formula  system  functional  remark  nearest-neighbour distance from Sn [Å]
Sn atom inserted into amorphous Zr2Al2O7  charge 0, mean over cells' lowest sites  r²SCAN  this method missed its lab check; a learned potential made the glass; charge or spin leaves the guest in some cells  2.02